Simulation summary

With DFT-r2SCAN, we obtain for Ba3Lu4O9 (R3) (remark: no self-trapped carrier was found) a stabilization energy due to electron self-trapping of 0.00 eV.
Calculations on α-NaO3V with DFT-r2SCAN yield a stabilization energy due to electron self-trapping of 0.69 eV and an energy of the self-trapped electron level below the conduction band edge of 1.61 eV.